Simulation summary

HCl* decomposition into Cl* + H* on nickel/silicon-terminated NiSi(111) with 6.9 Cl per nm² already adsorbed, 1.16 nm² cell by r²SCAN+rVV10//rev-vdW-DF2 (remark: the same calculation in rev-vdW-DF2 missed its lab check on clean surfaces' barriers) → activation energy from the adsorbed reactant 0.65 eV, saddle-point energy with respect to the gaseous reactant 0.36 eV, TS energy shift, covered minus clean surface, gas-referenced 0.63 eV
homogeneous gas reaction Al(CH3)2Cl + CF3 → Al(CH2)(CH3)Cl + CHF3 (abstraction route) by ωB97M-V//ωB97X-D3(BJ) (remark: this method missed its lab check on activation energies) → 298 K activation enthalpy for the doublet channel measured from the separated-reactant asymptote 30.3 kJ mol⁻¹
clean Pt(111), ordered monolayer of the phosphonic acid C18H39O3P (R-PO(OH)2 → RPO3H* + ½ H2, R = octadecyl), 3.75 molecules per nm², 1 per cell by r²SCAN+rVV10 on rev-vdW-DF2 geometries (remark: not checked against measurements) → per-molecule reaction energy ΔE_r (from the uncoated surface and gaseous reactant, ΔE_r < 0 favorable) -2.55 eV, substrate workfunction (WF) before SAM deposition 5.84 eV
antipolar orthorhombic (Pbca) Hf0.5Zr0.5O2 with Al on 3.12% of the cation sites, Gd on 3.12% of the cation sites and compensating vacancies on 1.56% of the O sites, stress-free, one quasi-random Hf15Zr15AlGdO63 cell by r²SCAN+rVV10 → effective coordination number (ECN) of Gd 6.9, mean bond length at Gd sites 2.303 angstrom, effective coordination number (ECN) of O 3.4, mean bond length at O sites 2.129 angstrom
the reaction CH3CH(CH3)OH* → CH3CH(CH3)O* + H* on Rh(111) precovered with 1.9 (Cp) per nm², 1.57 nm² cell by harmonic transition-state theory on r²SCAN+rVV10//rev-vdW-DF2 (remark: the same calculation in rev-vdW-DF2 missed its lab check on clean surfaces' barriers; any barrier to entering the layer is left out; the slab's lower magnetic state isn't used; may be too fast, as any rise to the separated fragments isn't counted) → log10(s_r) at 300 °C, with s_r the reactive sticking coefficient without blocking by the layer -0.4
an O vacancy near the interface of amorphous SiO2 on amorphous InGaZnO4 (model 2), 0.5 Å into the amorphous InGaZnO4 from interface 2 by TASK (remark: one site in one model; one charge is only metastable; the defect moves or rebonds away from this site; a lower structure may be missing; the same calculation in HSE06 missed its lab check) → defect level (+2/+1) above E_V of a-InGaZnO4 3.82 eV
a-In–Ga–Zn–O with cation ratio In:Ga:Zn = 1:4:1, O atom (bonded to 2 Ga and 1 Zn; 3.36 Å from the defect) at interstitial H (charge -1; as H on metal; nearest metals In at 1.8 Å, In at 3.0 Å, Ga at 3.1 Å, Ga at 3.2 Å and Ga at 3.2 Å) by r2SCAN meta-GGA (remark: not checked against measurements; a learned potential made the glass; usually not the lowest form at this charge; includes a lasting rearrangement of the glass; without the cell's charged background, about 0.2 eV higher per unit of positive charge; with the core hole its sign may differ) → initial-state O 1s binding energy relative to the average for oxygen in the defect-free film -0.23 eV, defect-induced initial-state shift in the O 1s binding energy of the same atom 0.09 eV
hydroxylated (101) face of α-cristobalite SiO2 with 4.9 OH nm⁻² present as single silanols, band of the O-H stretch of OH bonded to Si (one mode per cell) at the reacting site after the step Zr-O-H* + HfCl4 → Zr-O-HfCl3* + HCl (earlier: ZrCl4 binds at O-H and loses Cl as HCl, then H2O replaces the grafted group's Cl with OH, releasing HCl (three times)), 1.6 nm² cell by rev-vdW-DF2 (remark: not checked against measurements; the product may have lower forms) → integrated IR absorption intensity per cell, polarised along the surface normal 2.2 km/mol
a-In–Ga–Zn–O with cation ratio In:Ga:Zn = 4:1:1, O atom (bonded to 2 Ga and 1 Zn; 4.00 Å from the defect) at an O vacancy (charge 0; the missing O was bonded to 2 In, 1 Ga and 1 Zn; nearest metals Zn at 1.7 Å, Ga at 1.7 Å, In at 2.4 Å, In at 2.4 Å and Ga at 3.3 Å) by HSE06 on r²SCAN geometries (remark: such values missed their lab check; a learned potential made the glass) → ¹⁷O quadrupole coupling constant (C_Q) 5.33 MHz
amorphous HfSiO4 network, reaction Si-O + HCl → Si-Cl + H-O of one molecule with one Si-O bond, at one 1.57 Å bond picked for a low transition state, with the attacked Si bonded to 4 O, and the leaving O to 1 Si and 1 Hf at an angle of 163° to the bond by r²SCAN+rVV10 (remark: this method missed its lab check on reaction energies; a learned potential made the glass; other bonds change too; the search is unsure in glasses with a metal; the molecule splits at another bond first; the attacked bond doesn't fully break) → reaction energy ΔE referenced to the isolated molecule and the bare glass, negative if favorable 0.58 eV
Si(100)(2×1) with H–Si–Si–H dimers after replacement of H by I to a coverage of 0.8 × 10¹⁴ atoms/cm², recoil ejection of I from the surface, kick along the outward normal to the I atom, which has 1 I-Si bond to the surface and is outermost, 1.18 nm² cell at 0 K by r²SCAN+rVV10 on r²SCAN geometries (remark: the same calculation in r2SCAN missed its lab check on differences between elements' cohesive energies) → vertical dissociation energy for removing a neutral iodine atom at fixed geometry 3.22 eV
clean Au(111), ordered monolayer of the carboxylic acid C12H22O2 (R-COOH → RCOO* + ½ H2, R = undec-10-enyl), 5.49 molecules per nm², 2 per cell by BEEF-vdW on rev-vdW-DF2 geometries (remark: not checked against measurements; without the herringbone reconstruction) → per-molecule reaction energy ΔE_r (from the uncoated surface and gaseous reactant, ΔE_r < 0 favorable) 0.11 eV, substrate workfunction (WF) before SAM deposition 5.37 eV
the reaction O3* → O2* + O* on Ru(10-15) precovered with 8.9 O per nm², 1.35 nm² cell by RPBE//rev-vdW-DF2 (remark: the layer rearranges into a higher form than its reference, and a lower one may exist; the search may have missed a lower arrangement of the layer; the barrier may be far too high, as the top wasn't joined to the reactant; no saddle, as the path falls straight to the products) → energy at the proposed path's maximum minus that of the non-interacting adsorbed products 2.32 eV
a free-standing (110) film of 6 cation layers cut from rutile (P42/mnm) TiO2, 2×1 cell, bare, doped with 2 Al for Ti and 1 O vacancy per 38 Å² cell, dopants in the outermost cation layer by PBEsol on r²SCAN+rVV10 geometries (remark: the same calculation in r2SCAN+rVV10 missed its lab check) → dopant segregation energy referenced to the central layers of the film (negative values favour segregation) -0.035 eV per Al
Al2Cu (I4/mcm, no. 140), Mn-O pair (Mn on Cu's site and interstitial O), θ phase structure, 96-site supercell, 5.69 Å apart, sharing no host neighbours, O beside 4 Al by r2SCAN meta-GGA → shortest O-Al interatomic distance 1.91 angstrom
dissociation of adsorbed SiH3CH3 into adsorbed SiH2CH3 and adsorbed H on Ni-terminated δ-Ni2Si(100), axes ordered b < a < c, at a CH3 precoverage of 7.6 nm⁻², 1.05 nm² cell by RPBE//rev-vdW-DF2 (remark: the layer rearranges into a higher form than its reference, and a lower one may exist; the search may have missed a lower arrangement of the layer; getting through the layer probably has a higher barrier; the reactant is unbound in this method, so this means little) → activation energy from the adsorbed reactant 1.59 eV
the reaction CH* → C* + H* on Ir(111) precovered with 3.9 N per nm², 1.03 nm² cell by optB88-vdW//rev-vdW-DF2 (remark: the same calculation in rev-vdW-DF2 missed its lab check on clean surfaces' barriers) → activation energy from the adsorbed reactant 1.33 eV, reverse reaction barrier with respect to separately adsorbed products 0.58 eV, TS energy shift, covered minus clean surface, gas-referenced 0.59 eV
monoclinic ZrO2 (P21/c, no. 14), Ti–Si defect pair (Ti_{Zr}–Si_{Zr}), charge +1, spin 1/2, about C1 symmetry, nucleus: Ti with 6 O at 1.81 to 2.29 Å, part of the defect, 4.85 Å from the atom with the most spin by HSE06 hybrid DFT (remark: transition-metal guests' couplings missed their lab check; a lower, rearranged state exists) → ⁴⁷Ti Fermi contact term a_iso 0.09 MHz, dipolar hyperfine constant T for ⁴⁷Ti (A∥ = a_iso + 2T) -0.07 MHz
zinc-blende ZnS(110), with one H2S for each top Zn, a third of them split into SH and H, C atom (in C5H16NSi, which has no bond to the surface; bonded to 3 H and N; one of 2 alike) of reacted SiMe3(NMe2) (turned into C5H16NSi (with H from the slab, with no bond to the surface)), coverage 0.82 per nm² by PBEsol ΔSCF on r²SCAN+rVV10 geometries (remark: its lab check passed, but had no case like this; the surface is metastable, as it has a lower form; other products may be lower) → C 1s binding energy (referenced to the vacuum level of the adsorbate-free surface, calibrated to one measured line) 291.57 eV
4H-SiC, vacancy–S defect pair (V_{Si}–S_{C}), 4H polytype, charge 0, spin 1, on the hexagonal site of C and the hexagonal site of Si, about Cs symmetry, nucleus: S with 3 Si at 2.16 to 2.17 Å, part of the defect, 3.04 Å from the atom with the most spin by PBEsol on HSE06 geometries (remark: the isotropic part lacks core polarization) → isotropic ³³S hyperfine constant -5.12 MHz, anisotropic ³³S hyperfine parameter b (A∥ = a + 2b) 0.06 MHz
Ge interstitial in a-ZrO2, charge +4, mean over cells by r²SCAN+rVV10 on r²SCAN geometries (remark: not checked against measurements; a learned potential made the glass; a lower path may be missing; a saddle is unconfirmed) → migration barrier over 10 Å from the lowest-energy site 4.11 eV
a-In-Zn-O (cation ratio In:Zn = 1:2), In atom (with a share of the trapped electrons; neighbours O at 2.09, 2.11 and 2.13 Å; nearest metal Zn at 2.74 Å; 1.59 Å from the defect) at an O vacancy (charge 0; the missing O was bonded to 2 In and 1 Zn; nearest metals In at 1.6 Å, Zn at 1.6 Å, In at 2.1 Å, Zn at 2.9 Å and Zn at 3.2 Å) by r²SCAN ΔSCF (remark: not checked against measurements; a learned potential made the glass) → ΔE_B(In 3d) with respect to the pristine-film In average 0.05 eV
wurtzite ZnO, Tc replacing Zn, net spin 3 μB at charge +2 and 4 μB at charge +1, in a metastable form at charge +2 by r2SCAN meta-GGA (remark: such energies were too low in their lab check) → vertical photoionization energy for electron emission from charge state +1 1.10 eV, vertical emission energy for radiative capture of a hole by the defect in charge state +1 0.16 eV
amorphous In-Ga-Zn oxide (In:Ga:Zn = 3:1:1), O atom (bonded to 2 In and 1 Ga; 3.18 Å from the defect) at interstitial H (charge +1; as a hydroxyl; nearest metals Zn at 2.2 Å, In at 2.4 Å, In at 2.6 Å, Ga at 2.6 Å and In at 2.9 Å) by r2SCAN meta-GGA (remark: such values missed their lab check; a learned potential made the glass) → ¹⁷O quadrupole coupling constant (C_Q) 5.74 MHz, electric field gradient asymmetry parameter 0.60
B3 AlAs, H–Te defect pair (H_{i}–Te_{As}), charge 0, C3v symmetry, local vibrational mode: the 2nd highest of 2, a bend or wag of H across its bond to Al, 2-fold degenerate by r2SCAN meta-GGA → H→D isotope shift of the defect's harmonic vibrational frequency -204.8 1/cm, ν(H)/ν(D) (harmonic, H → D at the defect) 1.384
hydroxylated monoclinic HfO2(-111) surface bearing 2.3 terminal OH and 2.3 bridging OH per nm², reaction O-AlEt2* + H2O → O-AlEt(OH)* + C2H6 (co-reactant's ligand exchange; following O-H* + AlEt3 → O-AlEt2* + C2H6; the grafted Al is bonded to one O and one OH of the surface), 1.31 nm² cell by HSE06-D3(BJ)//r²SCAN+rVV10 → lowest unoccupied orbital energy of the slab on the vacuum scale after the step, once any gaseous product has left -1.65 eV
cyclo[C(CH2)CHCHCHCH] adsorbed on Hf/N-terminated HfN(100) by rev-vdW-DF2 → change in zero-point vibrational energy (ZPVE) upon adsorption -0.04 eV, net atoms-in-molecules (AIM) charge of the adsorbate -1.20 e, work-function difference between the surface with and without the adsorbate, one adsorbate per 1.03 nm² 0.45 eV, maximum harmonic vibrational wavenumber of the adsorbate 3107 1/cm
amorphous In-Ga-Zn oxide (In:Ga:Zn = 10:1:1), O atom (bonded to 4 In; 3.34 Å from the defect) at an O vacancy (charge 0; the missing O was bonded to 2 In and 1 Ga; nearest metals Ga at 1.5 Å, In at 1.6 Å, In at 2.3 Å, In at 3.2 Å and In at 3.5 Å) by r2SCAN meta-GGA (remark: not checked against measurements; a learned potential made the glass; with the core hole its sign may differ) → initial-state O 1s binding energy relative to the average for oxygen in the defect-free film 0.25 eV, defect-induced initial-state shift in the O 1s binding energy of the same atom 0.21 eV
O vacancy near the a-Al2O3/ZnO(11-20) interface, 5.5 Å into the ZnO from interface 1, total charge 0, reaction: the O vacancy + H2 → 2 H on its cations by r²SCAN + transition-state theory with a kT/h prefactor (remark: one path at one site in one model; not checked against measurements) → log10(k_f/s⁻¹) with zero-point energy correction at 125 °C 9.0, log10(k_f/s⁻¹) with zero-point energy correction at 400 °C 10.8, base-10 logarithm of the reverse rate constant (s⁻¹) including zero-point energy at 125 °C -5.2, base-10 logarithm of the reverse rate constant (s⁻¹) including zero-point energy at 400 °C 2.4
zinc-blende GaP (F-43m), Cd on Ga's site next to O on P's site, charge 0, atom: Cd with 3 P at 2.50 Å and 1 O at 2.59 Å, part of the defect by PBEsol ΔSCF on r²SCAN geometries (remark: such values missed their lab check, which had only other elements; one k-point can split like atoms by about 0.3 eV) → ΔE_B(Cd 3d) relative to Cd_Ga (q = -1) 0.72 eV
the reaction 2 Ru(Me-amd)2(CO)2(g) + 3/2 Si2H6(g) → Ru2Si3(s) + 4 CH3NCCH2(g) + 4 HCN(g) + 4 CO(g) + 21/2 H2(g), Me-amd: N,N'-dimethylacetamidinate by rev-vdW-DF2 (remark: this method missed its lab check, putting depositions too far uphill) → E_elec(products) − E_elec(reactants) 14.21 eV, ΔG at 200 °C with each gas at 1 bar -0.59 eV, ΔG at 300 °C with each gas at 1 bar -3.18 eV, ΔG at 400 °C with each gas at 1 bar -5.79 eV
wurtzite ZnO with 50% Ca on the cation sublattice, stress-free, one quasi-random Zn24Ca24O48 cell by r²SCAN+rVV10 (remark: this method missed its lab check) → ion-clamped dielectric constant perpendicular to c 3.63, electronic dielectric constant along [0001] 3.63